r2SCAN gives Rh3InAl2 (P4/mmm) a magnetization M of 0.00 μ_B/atom.
r2SCAN gives Y2Ge3O9 (P63/m) a magnetization M of 0.00 μ_B/atom.
r2SCAN predicts that Ga2Si2O7 (P21/c) has a magnetization M of 0.00 μ_B/atom.
rev-vdW-DF2 gives YCI (P21/c) a magnetization M of 0.00 μ_B/atom.
r2SCAN predicts that Ba7LaCo3FeMo4O24 (R3m) has a magnetization M of 0.30 μ_B/atom.
r2SCAN gives TlRh3O6 (P-1) (remark: the magnetic order is undecided) a magnetization M of 0.00 μ_B/atom.
r2SCAN+rVV10 predicts that SrBi2O6 (P-31m) has a magnetization M of 0.00 μ_B/atom.
r2SCAN predicts that KTi4Ta14Re16Bi4 (P4/mmm) has a magnetization M of 0.00 μ_B/atom.
r2SCAN gives V17S32 (P-3m1) (remark: the magnetic order is undecided) a magnetization M of 0.43 μ_B/atom.
r2SCAN gives BiSc3(BO3)4 (R-3) a magnetization M of 0.00 μ_B/atom.
r2SCAN predicts that MgHfSe3 (R-3) has a magnetization M of 0.00 μ_B/atom.
r2SCAN+rVV10 predicts that ordered Ba0.5Ca0.5Te (Fd-3m) has a magnetization M of 0.00 μ_B/atom.
r2SCAN predicts that HfAl4C4 (P3m1) has a magnetization M of 0.00 μ_B/atom.
r2SCAN+U gives La15AgCu16O48 (I4/mmm) a magnetization M of 0.00 μ_B/atom.
r2SCAN predicts that KTlLa4O4Te3 (P4/mmm) has a magnetization M of 0.00 μ_B/atom.
r2SCAN+rVV10 predicts that Ag2CdGeS4 (I-4) has a magnetization M of 0.00 μ_B/atom.
r2SCAN+rVV10 gives K2(NO2)Br (Pbca) a magnetization M of 0.00 μ_B/atom.
r2SCAN predicts that K3NaLa4O8 (Pmm2) has a magnetization M of 0.00 μ_B/atom.
r2SCAN predicts that Ti7TaC8 (Fm-3m) has a magnetization M of 0.00 μ_B/atom.
r2SCAN predicts that Ag2CdO4 (Fd-3m) has a magnetization M of 0.55 μ_B/atom.
r2SCAN predicts that Na2Zn3O4 (C2/c) has a magnetization M of 0.00 μ_B/atom.
r2SCAN gives CoGa2Al2 (P4mm) a magnetization M of 0.00 μ_B/atom.
r2SCAN+rVV10 gives Ce6RuTe2 (P-62m) (remark: the magnetic order is undecided) a magnetization M of 0.00 μ_B/atom.
r2SCAN predicts that HfMoO4 (P21/c) has a magnetization M of 0.00 μ_B/atom.
r2SCANh predicts that Ca2ZnMn2(CN2)5 (C2/m) has a magnetization M of 0.00 μ_B/atom.
r2SCANh gives Sr4MgSiTe2Se (P63/mmc) a magnetization M of 0.00 μ_B/atom.
r2SCAN predicts that Ac2FeAlO6 (Fm-3m) has a magnetization M of 0.00 μ_B/atom.
r2SCAN gives LaReBeB3 (Pbam) a magnetization M of 0.00 μ_B/atom.
r2SCAN predicts that CaC4 (Cmcm) has a magnetization M of 0.00 μ_B/atom.
r2SCAN gives Nb2ReRuAu2 (Pmma) a magnetization M of 0.00 μ_B/atom.
r2SCAN gives BaCuSi (P213) a magnetization M of 0.00 μ_B/atom.
r2SCAN gives CoMnTe2 (P-3m1) a magnetization M of 1.50 μ_B/atom.